First-principles data

PBEsol predicts that Pd2GeSi (Pmn2_1) (-3% biaxial strain in the (010) plane, other dimensions held) has an average nearest-neighbor distance of 2.442 Å, a shortest bond length from Si to its first coordination sphere of 2.404 Å and a distance from Si to its farthest first-shell neighbor of 2.796 Å.
r²SCAN predicts that Ti3V2Si3 (P6_3/mcm) (+3% biaxial strain in the (10-10) plane, other dimensions held) has an average nearest-neighbor distance of 2.563 Å, a shortest bond length from Ti to its first coordination sphere of 2.559 Å and a distance from Ti to its farthest first-shell neighbor of 3.260 Å.
PBEsol gives Ge9Si (I-4m2) (+2.25% shear strain between [100] and [001]) an average nearest-neighbor distance of 2.431 Å, a shortest bond length from Ge to its first coordination sphere of 2.405 Å and a distance from Ge to its farthest first-shell neighbor of 2.467 Å.
PBE+D3(BJ) gives In4Te2SeS (P3m1) (-3% biaxial strain in the (0001) plane, other dimensions held) an average nearest-neighbor distance of 2.691 Å, a shortest bond length from Se to its first coordination sphere of 2.655 Å and a distance from Se to its farthest first-shell neighbor of 2.655 Å.